| Crystal | Case | Functional | Remark | Mean length of the Te atom's bonds to the host (in an adatom's place) [Å] | Mean length of the Te atom's bonds to the host (in the top atomic layer (a site that bears an adatom)) [Å] | Mean length of the Te atom's bonds to the host (in the top atomic layer (a threefold site)) [Å] | Mean length of the Te atom's bonds to the host (in the second atomic layer) [Å] | Mean length of the Te atom's bonds to the host (in the third atomic layer) [Å] | Mean length of the Te atom's bonds to the host (in the sixth atomic layer) [Å] |
|---|---|---|---|---|---|---|---|---|---|
| clean Ge(111)-(2×2) with adatoms | neutral Te atom on Ge's site, lateral cell area of 1.66 nm² | r²SCAN+rVV10 | includes a rearrangement of the surface | 2.93 | 2.85 | 2.67 | 2.76 | 2.69 | 2.79 |